Computed values

r2SCAN+rVV10 run on non-crystalline 81SiO2-19Al2O3 (mol%) (remark: a learned potential made the glass) finished: high-frequency dielectric constant ε∞ = 2.23, static permittivity εs = 4.48
r2SCAN+rVV10 run on non-crystalline 21.3Ga2O3-20.6In2O3-41.1SnO2-17ZnO (mol%) (remark: a learned potential made the glass) finished: high-frequency dielectric constant ε∞ = 4.21, static permittivity εs = 16.2
r2SCAN+rVV10 run on non-crystalline 79ZnO-21SiO2 (mol%) (remark: a learned potential made the glass) finished: high-frequency dielectric constant ε∞ = 3.45, static permittivity εs = 10.7
r2SCAN+rVV10 run on non-crystalline Si0.9B0.1O1.418N0.355 (remark: a learned potential made the glass) finished: high-frequency dielectric constant ε∞ = 2.34, static permittivity εs = 4.17
r2SCAN+rVV10 run on non-crystalline 61TiO2-39SiO2 (mol%) (remark: a learned potential made the glass) finished: high-frequency dielectric constant ε∞ = 3.75, static permittivity εs = 12.2
r2SCAN+rVV10 run on amorphous Zr77Al12Ti11 oxide (remark: a learned potential made the glass) finished: high-frequency dielectric constant ε∞ = 4.56, static permittivity εs = 22.2
r2SCAN+rVV10 run on non-crystalline 46Al2O3-30.7MgO-23.4ZrO2 (mol%) (remark: a learned potential made the glass) finished: high-frequency dielectric constant ε∞ = 3.21, static permittivity εs = 12.2
r2SCAN+rVV10 run on non-crystalline 82.4HfO2-13.5Al2O3-4.1Ta2O5 (mol%) (remark: a learned potential made the glass) finished: high-frequency dielectric constant ε∞ = 4.08, static permittivity εs = 17.8
r2SCAN+rVV10 run on non-crystalline 47.8ZnO-41.1SnO2-11.1In2O3 (mol%) (remark: a learned potential made the glass) finished: high-frequency dielectric constant ε∞ = 4.35, static permittivity εs = 15.7
r2SCAN+rVV10 run on amorphous Si70Y16B14 oxide (remark: a learned potential made the glass) finished: high-frequency dielectric constant ε∞ = 2.39, static permittivity εs = 5.50
r2SCAN+rVV10 run on non-crystalline 75.8TiO2-24.2Al2O3 (mol%) (remark: a learned potential made the glass) finished: high-frequency dielectric constant ε∞ = 4.63, static permittivity εs = 22.6
r2SCAN+rVV10 run on non-crystalline Hf0.71Al0.29O1.59N0.177 (remark: a learned potential made the glass) finished: high-frequency dielectric constant ε∞ = 4.37, static permittivity εs = 17.9
r2SCAN+rVV10 run on non-crystalline 64.9TiO2-27ZrO2-8.1Al2O3 (mol%) (remark: a learned potential made the glass) finished: high-frequency dielectric constant ε∞ = 5.01, static permittivity εs = 26.7
r2SCAN+rVV10 run on amorphous La61Si39 oxide (remark: a learned potential made the glass) finished: high-frequency dielectric constant ε∞ = 3.52, static permittivity εs = 16.9
r2SCAN+rVV10 run on non-crystalline Si66H34 (mass density 2.067 g cm⁻³) (remark: a learned potential made the glass) finished: high-frequency dielectric constant ε∞ = 11.7, static permittivity εs = 13.8
r2SCAN+rVV10 run on amorphous Zn52Sn48 oxide (remark: a learned potential made the glass) finished: high-frequency dielectric constant ε∞ = 4.28, static permittivity εs = 14.9
r2SCAN+rVV10 run on non-crystalline 65.9ZnO-13.6Ga2O3-20.5MgO (mol%) (remark: a learned potential made the glass) finished: high-frequency dielectric constant ε∞ = 3.75, static permittivity εs = 12.6
r2SCAN+rVV10 run on non-crystalline 50.4Ta2O5-49.6HfO2 (mol%) (remark: a learned potential made the glass) finished: high-frequency dielectric constant ε∞ = 4.28, static permittivity εs = 19.2
r2SCAN+rVV10 run on non-crystalline 61.3Ga2O3-27.4Al2O3-11.3SnO2 (mol%) (remark: a learned potential made the glass) finished: high-frequency dielectric constant ε∞ = 3.44, static permittivity εs = 11.2
r2SCAN+rVV10 run on amorphous Si67B19Al14 oxynitride with 60% N (remark: a learned potential made the glass) finished: high-frequency dielectric constant ε∞ = 3.25, static permittivity εs = 6.58
r2SCAN+rVV10 run on amorphous La39Hf32Al29 oxide (remark: a learned potential made the glass) finished: high-frequency dielectric constant ε∞ = 3.89, static permittivity εs = 18.8
r2SCAN+rVV10 run on non-crystalline Hf0.5Ba0.24Si0.18La0.08O0.824N0.597 (remark: a learned potential made the glass) finished: high-frequency dielectric constant ε∞ = 4.60, static permittivity εs = 18.6
r2SCAN+rVV10 run on amorphous Ta83Bi17 oxide (remark: a learned potential made the glass) finished: high-frequency dielectric constant ε∞ = 4.44, static permittivity εs = 21.9
r2SCAN+rVV10 run on amorphous Ge25As14Se61 (remark: a learned potential made the glass) finished: high-frequency dielectric constant ε∞ = 7.13, static permittivity εs = 10.2
r2SCAN+rVV10 run on non-crystalline 75SiO2-25CaO (mol%) (remark: a learned potential made the glass) finished: high-frequency dielectric constant ε∞ = 2.42, static permittivity εs = 6.03
r2SCAN+rVV10 run on non-crystalline Si0.73Al0.27O0.525N0.893 (remark: a learned potential made the glass) finished: high-frequency dielectric constant ε∞ = 3.54, static permittivity εs = 7.91
r2SCAN+rVV10 run on non-crystalline 51In2O3-32Ga2O3-17Al2O3 (mol%) (remark: a learned potential made the glass) finished: high-frequency dielectric constant ε∞ = 3.87, static permittivity εs = 14.2
r2SCAN+rVV10 run on non-crystalline Si0.65Al0.35O1.282N0.362 (remark: a learned potential made the glass) finished: high-frequency dielectric constant ε∞ = 2.80, static permittivity εs = 6.36
r2SCAN+rVV10 run on non-crystalline 63.9Al2O3-36.1ZrO2 (mol%) (remark: a learned potential made the glass) finished: high-frequency dielectric constant ε∞ = 3.29, static permittivity εs = 12.9
r2SCAN+rVV10 run on non-crystalline 23.4Al2O3-22.6La2O3-36.5SiO2-17.5ZrO2 (mol%) (remark: a learned potential made the glass) finished: high-frequency dielectric constant ε∞ = 3.32, static permittivity εs = 14.2
r2SCAN+rVV10 run on non-crystalline Ge46Se54 (remark: a learned potential made the glass) finished: high-frequency dielectric constant ε∞ = 10.2, static permittivity εs = 20.1
r2SCAN+rVV10 run on non-crystalline 44B2O3-26.6Al2O3-12.8P2O5-16.5SiO2 (mol%) (remark: a learned potential made the glass) finished: high-frequency dielectric constant ε∞ = 2.24, static permittivity εs = 4.55